DFT results

According to DFT (r2SCAN), Ge2 Pd2 Pt1 Si1 Ti3 in Amm2 (+3% strain along [001], no Poisson relaxation) has an average DOS within approximately ±0.2 eV of the Fermi level of 0.484 states/eV per atom, an E(ε) − E(0) of 10.98 meV atom⁻¹ and a σ (uniaxial, tension positive) of 7.580 GPa.